First-principles data

At the DFT-r2SCAN level, Li$_2$AgAsS$_4$ in I$\bar{4}$2m shows a shear modulus G of 15 GPa and a Young's modulus E of 40 GPa.
According to r²SCAN+rVV10, In$_5$Se$_6$ in C2/m has a formation energy per atom of -0.63 eV/atom.
According to DFT-r2SCAN, B$_6$P (boron subphosphide) in R$\bar{3}$m has a cell volume per atom of 8.7 Å³ per atom.
According to DFT-r2SCAN, Sr$_3$CrS$_5$ in P6$_3$/mcm has a volumetric mass density of 3.97 g/cm3, an energy above the lowest-energy combination of other phases of 110 meV atom⁻¹, an E$_{coh}$ per atom of 4.44 eV/atom and a total DOS at the Fermi energy of 0.07 per eV per atom.
At the DFT-r2SCAN level, a (101)-oriented BaCa$_2$Ti$_2$O$_7$ surface in I4/mmm shows a surface energy per unit area of 1.09 J m-2.
At the derived from the RPA on a second structure type (on r²SCAN's orbitals) level, rock-salt barium polonide shows an abs(ΔE$_{RPA}$) relative to the zincblende (ZB) phase of 384 meV atom⁻¹.
According to DFT-r2SCAN, a (110)-oriented Nb$_3$Ir surface in Pm$\bar{3}$n has an electron work function of 3.96 eV.
At the r²SCAN+DMFT at 600 K with U = 7 eV and a fixed double counting, paramagnetic level, MnFeB$_3$ in Cmcm (u: 7.0, double counting: fixed, bands: r2scan, kelvin: 600) shows a DMFT spectral gap in the paramagnetic state of 0.0 eV and a maximum root-mean-square z component of the instantaneous local moment in DMFT of 2.351 μB.
According to r²SCAN+U, FeO (iron(II) oxide) in C2/c has a μ$_{0M}$ of 0.00 T and an energy change from FM to the most stable non-FM ordering of -26 meV per magnetic atom.
According to DFT-r2SCAN, Ti$_3$NiO in Cmcm has a shear modulus G of 93 GPa and a Young's modulus E of 240 GPa.
At the DFT-r2SCAN level, a (010)-oriented Tl$_4$GeS$_4$ surface in Cc shows a surface energy per unit area of 0.16 J m-2.
According to DFT-HSE06, YAg$_3$P$_2$S$_8$ in C2/c has a calculated E$_g$ of 3.04 eV.